Calculated properties

Task: estimate the r2SCAN+rVV10 result for the reaction Mg-O + HF → Mg-F + H-O of one molecule with one Mg-O bond in amorphous MgAl2O4 (at one 2.12 Å bond picked for a low product, with the attacked Mg bonded to 5 O, and the leaving O to 1 Al and 3 Mg at angles of 83°, 88° and 128° to the bond) (remark: this method missed its lab check on reaction energies; a learned potential made the glass; other bonds change too; the search is unsure in glasses with a metal; the molecule falls apart with no barrier; the attacked bond doesn't fully break; includes a lasting rearrangement of the glass).
Answer: Gibbs energy of reaction ΔrG (25 °C, all partial pressures 1 bar) -1.38 eV, Gibbs energy of reaction ΔrG (400 °C, all partial pressures 1 bar) -0.78 eV and Gibbs energy of reaction ΔrG (900 °C, all partial pressures 1 bar) -0.01 eV

Q: What does r2SCAN+rVV10 give for the reaction Sn-O + H2O → Sn-OH + H-O of one molecule with one Sn-O bond in amorphous-phase SnO2 (for one 1.97 Å Sn–O bond selected for low product energy, attacked Sn coordinated by 5 O, leaving O by 2 Sn, Sn–O–Sn angle 142°) (remark: this method missed its lab check on reaction energies; a learned potential made the glass; other bonds change too; the search is unsure in glasses with a metal; the attacked bond doesn't fully break)?
A: The Gibbs energy of reaction ΔrG (25 °C, all partial pressures 1 bar) is -1.05 eV, the Gibbs energy of reaction ΔrG (400 °C, all partial pressures 1 bar) is -0.36 eV and the Gibbs energy of reaction ΔrG (900 °C, all partial pressures 1 bar) is 0.52 eV.

Q: What does r2SCAN+rVV10 give for the reaction Al-O + CH3OH → Al-OCH3 + H-O of one molecule with one Al-O bond in amorphous-phase LaAlO3 (reaction at Al in 4-fold O coordination, cleaving a representative 1.72 Å bond to O that is linked to 1 Al and 2 La at 127° and 127° to the cleaved bond) (remark: this method missed its lab check on reaction energies; a learned potential made the glass; other bonds change too; the search is unsure in glasses with a metal; the molecule splits at another bond first; the attacked bond doesn't fully break)?
A: The Gibbs energy of reaction ΔrG (25 °C, all partial pressures 1 bar) is 2.70 eV, the Gibbs energy of reaction ΔrG (400 °C, all partial pressures 1 bar) is 3.49 eV and the Gibbs energy of reaction ΔrG (900 °C, all partial pressures 1 bar) is 4.49 eV.

Q: What does r2SCAN+rVV10 give for the reaction Hf-O + HBr → Hf-Br + H-O of one molecule with one Hf-O bond in amorphous-phase HfSiO4 (at a typical 2.17 Å bond making Hf–O–Hf angles of 104° and 121°, target Hf bonded to 6 O, leaving O to 3 Hf) (remark: this method missed its lab check on reaction energies; a learned potential made the glass; other bonds change too; the search is unsure in glasses with a metal; the molecule falls apart with no barrier)?
A: The Gibbs energy of reaction ΔrG (25 °C, all partial pressures 1 bar) is 1.14 eV, the Gibbs energy of reaction ΔrG (400 °C, all partial pressures 1 bar) is 1.75 eV and the Gibbs energy of reaction ΔrG (900 °C, all partial pressures 1 bar) is 2.53 eV.

Task: estimate the r2SCAN+rVV10 result for the reaction La-O + NH3 → La-NH2 + H-O of one molecule with one La-O bond in amorphous-phase La2O3 (at one 3.6 Å bond picked for a low transition state and for a low product, with the attacked La bonded to 6 O, and the leaving O to 4 La at angles of 75°, 89°, 133° and 148° to the bond) (remark: this method missed its lab check on reaction energies; a learned potential made the glass; other bonds change too; the search is unsure in glasses with a metal; the molecule falls apart with no barrier; the attacked bond doesn't fully break; counted from a lower form of the glass).
Answer: Gibbs energy of reaction ΔrG (25 °C, all partial pressures 1 bar) -0.42 eV, Gibbs energy of reaction ΔrG (400 °C, all partial pressures 1 bar) 0.21 eV and Gibbs energy of reaction ΔrG (900 °C, all partial pressures 1 bar) 0.99 eV

Task: estimate the r2SCAN+rVV10 result for the reaction Zr-O + H2 → Zr-H + H-O of one molecule with one Zr-O bond in amorphous-phase Zr2Al2O7 (one scissile bond of 2 Å chosen for a low-energy product, 6 O around the attacked Zr, 3 Zr around the leaving O at 103° and 126° to the scissile bond) (remark: this method missed its lab check on reaction energies; a learned potential made the glass; other bonds change too; the search is unsure in glasses with a metal; the attacked bond doesn't fully break).
Answer: Gibbs energy of reaction ΔrG (25 °C, all partial pressures 1 bar) 1.08 eV, Gibbs energy of reaction ΔrG (400 °C, all partial pressures 1 bar) 1.60 eV and Gibbs energy of reaction ΔrG (900 °C, all partial pressures 1 bar) 2.31 eV

Q: What does r2SCAN+rVV10 give for the reaction Ta-N + HCl → Ta-Cl + H-N of one molecule with one Ta-N bond in amorphous-phase Ta3N5 (for cleavage of one 1.97 Å bond selected for a low transition-state energy, where the attacked Ta has 5 N neighbors and the departing N has 3 Ta neighbors, with angles of 100° and 135° to the bond at that N) (remark: this method missed its lab check on reaction energies; a learned potential made the glass; other bonds change too; the search is unsure in glasses with a metal; the molecule falls apart with no barrier; the attacked bond doesn't fully break)?
A: The Gibbs energy of reaction ΔrG (25 °C, all partial pressures 1 bar) is 0.59 eV, the Gibbs energy of reaction ΔrG (400 °C, all partial pressures 1 bar) is 1.21 eV and the Gibbs energy of reaction ΔrG (900 °C, all partial pressures 1 bar) is 2.01 eV.

Task: estimate the r2SCAN+rVV10 result for the reaction Hf-O + HBr → Hf-Br + H-O of one molecule with one Hf-O bond in amorphous Hf2Si2O5N2 (at one 2.27 Å bond picked as typical, with the attacked Hf bonded to 5 O and 2 N, and the leaving O to 3 Hf at angles of 101° and 106° to the bond) (remark: this method missed its lab check on reaction energies; a learned potential made the glass; other bonds change too; the search is unsure in glasses with a metal; the molecule falls apart with no barrier; the attacked bond doesn't fully break).
Answer: Gibbs energy of reaction ΔrG (25 °C, all partial pressures 1 bar) 2.68 eV, Gibbs energy of reaction ΔrG (400 °C, all partial pressures 1 bar) 3.30 eV and Gibbs energy of reaction ΔrG (900 °C, all partial pressures 1 bar) 4.11 eV

Q: What does r2SCAN+rVV10 give for the reaction W-O + HF → W-F + H-O of one molecule with one W-O bond in amorphous-phase WO3 (at one 1.71 Å bond picked for a low transition state, with the attacked W bonded to 5 O, and the leaving O to 1 W) (remark: this method missed its lab check on reaction energies; a learned potential made the glass; other bonds change too; its cells are open ones, with large voids; the search is unsure in glasses with a metal; the attacked bond doesn't fully break)?
A: The Gibbs energy of reaction ΔrG (25 °C, all partial pressures 1 bar) is -0.93 eV, the Gibbs energy of reaction ΔrG (400 °C, all partial pressures 1 bar) is -0.37 eV and the Gibbs energy of reaction ΔrG (900 °C, all partial pressures 1 bar) is 0.34 eV.

Task: estimate the r2SCAN+rVV10 result for the reaction Si-C + CH3OH → Si-OCH3 + H-C of one molecule with one Si-C bond in organosilicate glass (SiCOH) with CH2 as a quarter of its bridges (modelled as Si32C16O48H32) (at one 1.86 Å bond picked as typical, with the attacked Si bonded to 2 O and 2 C, and the leaving C to 2 H and 2 Si at angles of 108°, 110° and 118° to the bond) (remark: this method missed its lab check on reaction energies; the glass is a bond-switching model).
Answer: Gibbs energy of reaction ΔrG (25 °C, all partial pressures 1 bar) 0.12 eV, Gibbs energy of reaction ΔrG (400 °C, all partial pressures 1 bar) 0.75 eV and Gibbs energy of reaction ΔrG (900 °C, all partial pressures 1 bar) 1.55 eV

Task: estimate the r2SCAN+rVV10 result for the reaction Hf-O + NH3 → Hf-NH2 + H-O of one molecule with one Hf-O bond in amorphous-phase La2Hf2O7 (at one 1.99 Å bond picked for a low product, with the attacked Hf bonded to 5 O, and the leaving O to 2 Hf and 2 La at angles of 95°, 124° and 127° to the bond) (remark: this method missed its lab check on reaction energies; a learned potential made the glass; other bonds change too; the search is unsure in glasses with a metal; the attacked bond doesn't fully break).
Answer: Gibbs energy of reaction ΔrG (25 °C, all partial pressures 1 bar) 0.51 eV, Gibbs energy of reaction ΔrG (400 °C, all partial pressures 1 bar) 1.16 eV and Gibbs energy of reaction ΔrG (900 °C, all partial pressures 1 bar) 1.99 eV

Task: estimate the r2SCAN+rVV10 result for the reaction As-Se + H2 → As-H + H-Se of one molecule with one As-Se bond in amorphous-phase As2Se3 (for one 2.52 Å As–Se bond selected for low product energy, attacked As coordinated by 3 Se, leaving Se by 2 As, As–Se–As angle 87°) (remark: this method missed its lab check on reaction energies; a learned potential made the glass).
Answer: Gibbs energy of reaction ΔrG (25 °C, all partial pressures 1 bar) 0.56 eV, Gibbs energy of reaction ΔrG (400 °C, all partial pressures 1 bar) 1.02 eV and Gibbs energy of reaction ΔrG (900 °C, all partial pressures 1 bar) 1.63 eV

Q: What does r2SCAN+rVV10 give for the reaction Si-O + HBr → Si-Br + H-O of one molecule with one Si-O bond in B/P co-doped amorphous silica (3 B and 2 P per 14 Si, Si28B6P4O75 supercell) (single 1.62 Å bond picked for low TS energy, attacked Si 4-fold coordinated by O, leaving O 2-fold coordinated by Si, bond angle at that O 137°) (remark: this method missed its lab check on reaction energies; the glass is a bond-switching model)?
A: The Gibbs energy of reaction ΔrG (25 °C, all partial pressures 1 bar) is 1.28 eV, the Gibbs energy of reaction ΔrG (400 °C, all partial pressures 1 bar) is 1.85 eV and the Gibbs energy of reaction ΔrG (900 °C, all partial pressures 1 bar) is 2.58 eV.

Q: What does r2SCAN+rVV10 give for the reaction Ge-Se + NH3 → Ge-NH2 + H-Se of one molecule with one Ge-Se bond in amorphous-phase GeSe (one representative site, d(Ge–Se) = 2.4 Å, ∠Ge–Se–Ge = 98°, attacked Ge bound to 4 Se, leaving Se to 2 Ge) (remark: this method missed its lab check on reaction energies; a learned potential made the glass)?
A: The Gibbs energy of reaction ΔrG (25 °C, all partial pressures 1 bar) is 1.66 eV, the Gibbs energy of reaction ΔrG (400 °C, all partial pressures 1 bar) is 2.24 eV and the Gibbs energy of reaction ΔrG (900 °C, all partial pressures 1 bar) is 2.94 eV.

Task: estimate the r2SCAN+rVV10 result for the reaction Ta-O + HBr → Ta-Br + H-O of one molecule with one Ta-O bond in amorphous-phase Ta2O5 (at a typical 1.9 Å bond making Ta–O–Ta angles of 125° and 140°, target Ta bonded to 6 O, leaving O to 3 Ta) (remark: this method missed its lab check on reaction energies; a learned potential made the glass; other bonds change too; the search is unsure in glasses with a metal; the molecule splits at another bond first; the attacked bond doesn't fully break).
Answer: Gibbs energy of reaction ΔrG (25 °C, all partial pressures 1 bar) 2.88 eV, Gibbs energy of reaction ΔrG (400 °C, all partial pressures 1 bar) 3.51 eV and Gibbs energy of reaction ΔrG (900 °C, all partial pressures 1 bar) 4.32 eV